WMnGa2O8 [Cmmm], (0 1 0) facet, slab thickness = 10.0 Å
functional: PBEsol+U
largest local magnetic moment (spin contribution): 2.941 μ_B